bismuth iron gallium oxide (Bi$_{2}$FeGaO$_{6}$) in Pc, No. 7 by r²SCAN+U -> maximum on-site magnetic moment 3.91 μ_B, magnetisation μ$_{0M}$ 0.00 T, FM stabilisation energy against the most favourable competing order -150 meV per magnetic atom
C$_{3}$LiN$_{15}$Na$_{8}$ in R3m, No. 160 by r2SCAN -> G 15 GPa, modulus of elasticity in tension 39 GPa
hafnium tin oxide (HfSnO$_{4}$) in Cmmm, No. 65, temperature: 300, grain: 20 by r2SCAN -> c-axis κ$_{lat}$ at 300 K from first-principles Boltzmann transport (r²SCAN) 46.50 W/m-K
CrLiNiO$_{8}$P$_{2}$ in Cm, No. 8, temperature: 300 by Boltzmann equation in r²SCAN+U (remark: without scattering by spins) -> mean phonon thermal conductivity κ$_{ph}$ at 300 K calculated using r2SCAN with a Hubbard U correction 9.60 W/m-K, κ$_{lat}$ along the lowest-conductivity axis (T = 300 K, BTE, r²SCAN+U) 7.00 W/m-K, κ$_{L}$,max/κ$_{L}$,min at 300 K from the r²SCAN+U phonon BTE 1.59
yttrium tantalum nitride (Y$_{4}$TaN$_{5}$) in I4/m, No. 87 by r2SCAN -> ΔH$_{f}$ -1.8 eV atom⁻¹
As$_{2}$Co$_{2}$NiO$_{8}$ in Cmce, No. 64 by r²SCAN+U -> G 65 GPa, modulus of elasticity in tension 169 GPa
silver scandium sulfide (AgScS$_{2}$) in I4$_{1}$/amd, No. 141, (101) surface plane by r2SCAN -> γ$_{surf}$ 0.4 J/m²
titanium oxide (Ti$_{5}$O$_{8}$) in C2/m, No. 12 by r2SCAN -> bulk modulus 173 GPa
barium copper oxide (Ba$_{2}$CuO$_{3}$) in Immm, No. 71 by r²SCAN+U -> G 41 GPa, modulus of elasticity in tension 107 GPa
intermetallic Ca$_{2}$Cu$_{3}$Zn$_{8}$Al$_{6}$ in R$\bar{3}$m, No. 166 by r2SCAN -> G 60 GPa, modulus of elasticity in tension 147 GPa
LiVO3 in P21/c by r2SCAN -> electronic contribution to the dielectric constant from r2SCAN 3.68
intermetallic Zr$_{3}$NbNi$_{2}$ in Fd$\bar{3}$m, No. 227 by r2SCAN -> ΔH$_{f}$ -0.2 eV atom⁻¹
LuInS2 in R-3m by HSE06 -> computed band gap E$_{g}$ 1.2 eV
intermetallic Pd$_{3}$Au$_{2}$Cd in Cmmm, No. 65 by r2SCAN -> bulk modulus 153 GPa
silver copper oxide (AgCu$_{3}$O$_{2}$) in R$\bar{3}$m, No. 166, temperature: 900, bands: hse06, carriers: electrons, doping: 19 by AMSET without the carriers' screening of phonons (r²SCAN's bands fitted to HSE06's, with spin-orbit coupling) -> relative contribution of polar optical phonons to electron scattering in the pure crystal at 900 K 81 %, inverse electron lifetime due to polar phonons in the impurity-free crystal at 900 K 156.5 per ps, S (AMSET, n$_{e}$ = 10¹⁹ cm⁻³, T = 900 K) -480 μV K⁻¹
O$_{7}$P$_{2}$Zn$_{2}$ in P$\bar{1}$, No. 2, bands: hse06, direction: fastest, kelvin: 600, field: 100, length: 50 by ensemble Monte Carlo (on r²SCAN's valleys corrected by HSE06) (remark: with imaginary phonons left out) -> average electron velocity over the first 50 nm at 100 kV/cm and 600 K 0.21 10⁷ cm/s, Monte Carlo electron mobility along the field at 600 K 22 cm²/(V s)
ordered Na$_{2}$AlTa$_{0.5}$Nb$_{0.5}$O$_{5}$ in Pm, No. 6 by r2SCAN -> calculated density 4.46 g/cm3, energy relative to competing phases 23 meV/atom, cohesive energy per atom 5.81 eV atom⁻¹
Nb$_{2}$SiTe$_{4}$ in P2$_{1}$/c, No. 14 by r²SCAN+rVV10 -> mean atomic volume 26 Å^3/atom
TiF4 in I4/mmm by optB86b-vdW -> mean atomic volume 12 Å^3/atom
silver arsenide (AgAs$_{2}$) in P2$_{1}$/c, No. 14, temperature: 600, bands: hse06, carriers: electrons, doping: 19 by perturbation theory (r²SCAN) -> high-frequency dielectric constant used as input to AMSET 16.2
barium aluminum germanide (BaAl$_{2}$Ge$_{2}$) in I4/mmm, No. 139, (103) surface plane by r2SCAN -> workfunction 3.6 eV
La2CuSbSe4S in Pnma by r²SCAN+rVV10 -> wavenumber of the softest optical phonon 20 1/cm, frequency of the highest optical mode at the Γ point (LO–TO splitting included) 320 1/cm
zinc cobalt sulfide (Zn$_{3}$CoS$_{4}$) in P$\bar{4}$3m, No. 215 by r²SCAN+rVV10 -> calculated density 4.17 g/cm3, energy relative to competing phases 18 meV/atom, cohesive energy per atom 3.63 eV atom⁻¹
AlBiMgTe$_{2}$Zn in P3m1, No. 156 by r²SCAN+rVV10 -> calculated density 5.17 g/cm3, energy relative to competing phases 36 meV/atom, cohesive energy per atom 2.95 eV atom⁻¹